Simulation summary

Within PBEsol+D3(BJ), the (100) surface plane of tetragonal InAl2AsSb2 in No. 119 (8.6 Å thick film) (remark: doubtful: it includes the strain energy of another functional's geometry) is found to have a γ_surf of 0.81 J/m2.
Within PBE, the (10-10) surface plane of trigonal Ba2TiNbS6 in No. 164 (17.3 Å thick film) (remark: doubtful: it includes the strain energy of another functional's geometry) is found to have a γ_surf of 0.29 J/m2.
Experiment gives Pd (fcc, Fm-3m) a mean surface energy of 2.1 J/m². Within LDA (VWN), the (111) surface of Pd in Fm-3m (13.4 Å film) (remark: doubtful: it includes the strain energy of another functional's geometry) is found to have a γ_surf of 1.91 J/m2.
Within PBEsol, the (11-20) surface plane of rhombohedral FePtSi4 in No. 166 (5.7 Å thick film) (remark: doubtful) is found to have a γ_surf of 1.62 J/m2.
Measurements on SiO2 (quartz, P3121) find a mean surface energy of 0.78 J/m² (powder). Within PBE+D3, the (0001) surface plane of α-quartz SiO2 in No. 152 (5.5 Å thick film) (remark: doubtful: it includes the strain energy of another functional's geometry) is found to have a γ_surf of 2.23 J/m2.
The (10-10) surface of wurtzite InN in P63mc (6.1 Å film) was studied in PET-OMAD-S (machine-learned potential), where its γ_surf equals 1.25 J/m2.
The (0001) surface plane of hexagonal Ir3Pt in No. 194 (4.5 Å thick film) was studied in LDA (remark: doubtful: it includes the strain energy of another functional's geometry), where its γ_surf equals 2.34 J/m2.
Within PBE, the (11-20) surface plane of rhombohedral ordered Sn0.5Si0.5C in No. 160 (5.0 Å thick film) is found to have a γ_surf of 1.71 J/m2.